U$_2$RhGe$_2$ (space group C2/m, #12)
functional: DFT (r2SCAN)
G-modulus: 41 GPa
modulus of elasticity: 108 GPa

RbYO$_2$ (space group R$\bar{3}$m, #166)
functional: r²SCAN+rVV10
G-modulus: 54 GPa
modulus of elasticity: 135 GPa